At the HSE06 on r²SCAN geometries level, a Zn atom (neighbours O at 2.05, 2.10, 2.10 and 2.23 Å; H at 1.70 Å; nearest metal Zn at 2.80 Å; 1.7 Å from the defect) at an O vacancy holding one H (charge -1; as H on metal; the missing O was bonded to 2 In and 1 Zn; nearest metals In at 1.4 Å, In at 2.0 Å, Zn at 3.1 Å, Zn at 3.2 Å and In at 3.7 Å) in amorphous oxide of In and Zn in the atomic ratio 2:1 (remark: such values missed their lab check; a learned potential made the glass; metals trap two of the electrons, and in HSE06 such forms are almost never as stable as charge +1; includes a lasting rearrangement of the glass; the sign means little, as η is near 1) shows a ⁶⁷Zn quadrupolar coupling constant C_Q of -9.7 MHz and a quadrupolar asymmetry parameter η_Q of 0.94.

According to r²SCAN+rVV10//rev-vdW-DF2, the reaction Zr(N(CH3)2)* + H* → Zr* + HN(CH3)2* on Al-terminated D023-ZrAl3(110) (remark: this method puts whole depositions too far uphill) has a ΔE of reaction with adsorbates at infinite separation of 0.58 eV.

At the r2SCAN level, an O atom (bonded to 2 In and 2 Zn; 2.72 Å from the defect) at an O vacancy holding one H (charge -1; as H on metal; the missing O was bonded to 3 In and 1 Ga; nearest metals In at 2.0 Å, Ga at 2.1 Å, In at 2.2 Å, In at 2.2 Å and Zn at 3.3 Å) in amorphous In-Ga-Zn-O (In:Ga:Zn = 3:1:2) (remark: such values missed their lab check; a learned potential made the glass; it may ionize in a larger cell; metals trap two of the electrons, and in HSE06 such forms are almost never as stable as charge +1) shows a NQCC C_Q for ¹⁷O of 2.40 MHz and a quadrupolar asymmetry parameter η_Q of 0.33.

According to r²SCAN on HSE06 geometries, Li on Zn's site next to Zn on Ga's site in InGaZnO4 (P2/m) (Ga and Zn ordered in rows, charge +1, spin 3/2, about C1 symmetry, nucleus: O with 1 Ga at 1.92 Å, 1 Li at 2.00 Å and 1 Zn at 2.05 Å, 3.34 Å from the atom with the most spin) has a nuclear quadrupole coupling constant of ¹⁷O of -10.5 MHz and a spin density integrated over the atom's Voronoi cell of 0.698 electrons.

At the HSE06-D3(BJ)//r²SCAN+rVV10 level, the reaction Al* + 3 F* + 3 Hdmae(g) → Al vacancy + Al(dmae)3(g) + 3 HF(g) (dmae = 2-dimethylaminoethoxide) at a top Al atom (originally bonded to 3 O and 3 F) on fluorinated α-Al2O3(0001), with 15.3 F per nm² (1.37 nm² cell) (remark: r2SCAN+rVV10 missed its lab check on which materials etch) shows an overall reaction energy per atom removed of 4.40 eV.

At the RPBE level, tin cluster containing 3 atoms, supported on iridium(111) (most stable structure located, not reacted with the substrate) (remark: the same calculation in r2SCAN+rVV10 missed its lab check) shows a cluster binding energy per atom vs. separated adatoms on the surface (positive = bound) of 0.02 eV, an E_detach (one atom to an isolated adatom) of 0.01 eV and a per-atom atomisation energy of the adsorbed cluster into gas-phase atoms, leaving the clean slab of 4.10 eV.

According to r²SCAN on HSE06 geometries, the complex formed by Mg substituting for B and Si substituting for B in h-boron nitride (P63/mmc) (at the measured lattice, charge +1, spin 1/2, about C1 symmetry, nucleus: B with 3 N at 1.43 to 1.44 Å, 1.43 Å from the atom with the most spin) has a ¹¹B quadrupolar coupling constant C_Q of 3.76 MHz and a spin density integrated over the atom's Voronoi cell of -0.003 electrons.

According to harmonic transition-state theory on RPBE//rev-vdW-DF2, Rh(CH2CHCH2)(CO)2* → Rh(CO)2* + CH2CHCH2* on the Al/Rh-terminated RhAl(110) surface with 15.8 preadsorbed Al atoms/nm² (slab area 1.01 × 10⁻¹⁴ cm² per cell) (remark: the surface itself rearranges; DFT didn't follow the whole path; the saddle is mainly another motion than the bond's breaking; may be too fast, as any rise to the separated fragments isn't counted) has a log10 k_fwd (s⁻¹) at 200 °C of 12.5, a log10 k_fwd (s⁻¹) at 300 °C of 12.7, a log10 k_fwd (s⁻¹) at 400 °C of 12.9 and a log10 of the probability of reaction per surface impingement from the gas at 300 °C of -2.2.

According to DD-PBE0 on HSE06 geometries, Be on Si's site next to Sc on Si's site in 4H-SiC (P63mc) (4H polytype, charge -2, spin 1/2, on the hexagonal site of Si and the quasi-cubic site of Si, about Cs symmetry, nucleus: C with 3 Si at 1.84 Å and 1 Be at 1.87 Å, 2.93 Å from the atom with the most spin, mean of 2 alike) has a ¹³C Fermi contact term a of 14.2 MHz, a dipolar part of the ¹³C hyperfine interaction, (A∥ − A_iso)/2 of 3.97 MHz and a spin density integrated over the atom's Voronoi cell of 0.037 electrons.

At the binary-encounter-Bethe (BEB) theory on G0W0 levels//ωB97X-D3(BJ) level, gaseous CCl (name: chloromethylidyne radical) (remark: this method missed its lab check) shows a peak electron-impact TICS of 5.17 Å².

According to r²SCAN molecular dynamics, the recoil ejection of GaF from the surface of rearranged form of fluorinated β-Ga2O3(010), with terminal F and bridging F (kick along the outward normal to the group GaF as a whole with ligands that it shared with its neighbours, which has 2 Ga-O, 3 Ga-F and 1 F-Ga bonds to the surface and whose Ga lies 1.57 Å below the highest atom, 1.37 nm² cell at 0 K, one trajectory after a recoil of 14.49 eV, the departing fragment being the kicked atoms with any ligands that hung on them, less any that have broken away) has a normal kinetic energy of the departing fragment at 112.87 fs of 0.96 eV, a normal kinetic energy of the departing fragment at 143.93 fs of 2.20 eV, a normal kinetic energy of the departing fragment at 164.51 fs of 2.99 eV, a normal kinetic energy of the departing fragment at 185.03 fs of 2.08 eV and a normal kinetic energy of the departing fragment at 211.72 fs of 1.42 eV.

According to ωB97M-V//ωB97X-D3(BJ), CH3OH oxidative addition at Ir(Me-amd)(CO) forming IrH(Me-amd)(CH3O)(CO) in the gas phase (Me-amd: N,N'-dimethylacetamidinate) has an Eckart-barrier tunneling enhancement factor at the highest saddle point at 100 °C of 1, an Eckart-barrier tunneling enhancement factor at the highest saddle point at 200 °C of 1, an Eckart-barrier tunneling enhancement factor at the highest saddle point at 300 °C of 1 and an Eckart-barrier tunneling enhancement factor at the highest saddle point at 400 °C of 1.

According to r²SCAN with semicore states, an O atom (bonded to 2 In, 1 Ga and 1 Zn at 1.88 to 2.37 Å) in amorphous In-Ga-Zn-O (In:Ga:Zn = 2:1:3) (defect-free quenched configuration #3) (remark: such values missed their lab check; a learned potential made the glass) has a NQCC C_Q for ¹⁷O of 1.40 MHz.

At the RPBE level, diffusion of W along the fcc Rh Σ5 (210)[001] symmetric tilt GB (remark: the same calculation in r2SCAN missed its lab check) shows a substitutional W energy relative to the most stable W site there of 0.00 eV, a substitutional tungsten–rhodium vacancy pair energy relative to the most stable tungsten state there of 0.95 eV and a ΔE of the W interstitial or interstitialcy vs. the most stable W configuration there of 1.05 eV.

At the LAK on r²SCAN geometries level, an O atom (bonded to 2 In and 1 Ga; 2.91 Å from the defect) at an O vacancy holding two H (charge +2; as one H on metal and a hydroxyl; the missing O was bonded to 2 In and 1 Ga; nearest metals Ga at 1.8 Å, In at 2.3 Å, In at 2.9 Å, In at 3.7 Å and Ga at 3.7 Å) in amorphous oxide of In and Ga in the atomic ratio 1:1 (remark: such values missed their lab check; a learned potential made the glass) shows a NQCC C_Q for ¹⁷O of 4.66 MHz.

At the r²SCAN on r²SCAN+rVV10 geometries level, a surface Zn atom (bonded to H and 3 O; 1.4 Å below the adsorbate-free surface's top heavy atom) beside reacted B2H6 (rearranged) on (0001) face of wurtzite-structure ZnO after hydroxylation, carrying 5.6 OH bridges per nm² (0.92 nm⁻² coverage) (remark: the slab has an unscreened polarization field; other products may be lower) shows a ground-state QTAIM charge of Zn of 1.20 e and a Zn Bader charge (core-hole state, incl. hole charge) of 1.76 e.

According to rev-vdW-DF2, an ordered monolayer of the phosphonic acid C18H39O3P (R-PO(OH)2 → RPO3H* + H*, R = octadecyl, H* on a surface anion) on adsorbate-free AlN(10-10) (Γ = 4.32 molecules nm⁻², 2/cell) (remark: this kind of calculation missed its lab check; protons moved, so the layer isn't quite the equation's product; the molecules pull a cation off the surface, and may etch it) has a monolayer height, measured from the uncoated surface's highest atom to the molecules' highest atom with H omitted of 20.2 angstrom.

At the ωB97M-V//ωB97X-D3(BJ) level, the pre-reactive complex for the protonolysis reaction InClI2 + HI → InI3 + HCl in the gas phase (multiplicity: singlet) (remark: not checked against measurements) shows a relative enthalpy at 298 K (vs. separated reactants) of -25.9 kJ mol⁻¹.

According to PBEsol on r²SCAN geometries, Sn diffusing by the vacancy mechanism in hexagonal hafnium diboride (P6/mmm) (substituting for Hf, as a complex with a vacant Hf site) (remark: the same calculation in r2SCAN missed its lab check; may not be converged with the cell's size; an upper bound) has an activation energy of diffusion at a fixed vacancy concentration of 5.23 eV.

At the r²SCAN on HSE06 geometries level, B on Mg's site next to Ti on Mg's site in MgO (Fm-3m) (charge +1, spin 1, about C1 symmetry, nucleus: O with 4 Mg at 2.01 to 2.08 Å and 1 Ti at 2.08 Å, 2.08 Å from the atom with the most spin) shows a nuclear quadrupole coupling constant of ¹⁷O of 1.58 MHz and a spin density integrated over the atom's Voronoi cell of 0.024 electrons.

According to DD-RSH-CAM, Pt substituting for Ga in cubic Ga3AlP4 (P-43m) (ordered alloy) (remark: spin-orbit coupling matters here, and is left out; less sure for a partly filled d or f shell; a charge may not be stable) has a (-2/-3) defect level above the top of the valence band of 2.33 eV and a (-2/-3) defect level below the bottom of the conduction band of 0.04 eV.

At the PBE0-D3(BJ)//ωB97X-D3(BJ) (ωB97X-V for some structures) level, the reactant complex of the gas-phase reaction Ru(cymene) + C6H5OH → RuH(OC6H5)(cymene) (triplet; second reactant: a molecular model of a phenolic hydroxyl; surface modeled: an oxidised carbon mask, or a resist; cymene: p-cymene) (remark: not checked against measurements) shows a relative enthalpy at 298 K (vs. separated reactants) of -118.1 kJ mol⁻¹.

According to r²SCAN+rVV10, the reaction Ga(CH3)2* → GaCH3* + CH3* (decomposition of an adsorbed fragment; the group's CH3 moves to a surface Ga atom that is bonded to its site, and its Ga atom bonds to a surface Ga atom that is bonded to its site) at two bonded surface atoms (Ga-CH3 and P-Ga(CH3)2) on otherwise clean GaP(110) (1.25 nm² cell) (remark: its k-points omit Γ, so the gap may be too wide) has an E_HOMO (slab, vs. vacuum, before reaction) of -5.27 eV and a slab LUMO energy relative to vacuum before the reaction step of -3.36 eV.

According to ωB97M-V//r²SCAN+rVV10, the reaction Al* + TMEDA(g) → Al(TMEDA)* (TMEDA = tetramethylethylenediamine) at a top Al atom (originally bonded to 5 F) on amorphous AlF3 (periodic surface cell, 1.39 nm² in area) (remark: not checked against measurements; a state may be metastable; one site of one small amorphous model) has a ΔE of ligand uptake of -2.16 eV.